Calculated properties

WO3 in P21/c, no. 14, carbon dopant on a tungsten site by DD-RSH-CAM → E(2+/2-) - E_VBM 2.55 eV, E_CBM - E(2+/2-) 1.43 eV
baddeleyite-type NbON in P21/c, no. 14, tungsten dopant on a niobium site by hybrid DFT (HSE06) (remark: further charges may be stable) → E(+/0) - E_VBM 2.34 eV, E_CBM - E(+/0) 0.43 eV